DFT results

compound, symmetry, theory, valence-band spin splitting Δv [meV], spin-splitting coefficient αVB [eV Å], spin-splitting energy ΔE (CB) [meV]
Y3AlSe6, Cmc2_1, r2SCAN with spin–orbit coupling, 0.00, 0.07, 0.00